Calculated properties

orthorhombic RhCu₂Zn₄ in Cmmm by r2SCAN → minimum Cu–Zn interatomic distance 2.51 angstrom, minimum Rh–Zn interatomic distance 2.53 angstrom
Mg6Zn5 in C2/m by r2SCAN → minimum Mg–Zn interatomic distance 2.73 angstrom, distance between nearest zinc atoms 2.76 angstrom
rhombohedral Na₃Sc₃CrSe₈ in R3̄m by r2SCAN → minimum Cr–Se interatomic distance 2.59 angstrom, minimum Sc–Se interatomic distance 2.70 angstrom, minimum Na–Se interatomic distance 2.96 angstrom
tetragonal MnCo₃Al₂ in P4/mmm by r2SCAN → minimum Co–Al interatomic distance 2.44 angstrom, minimum Mn–Co interatomic distance 2.47 angstrom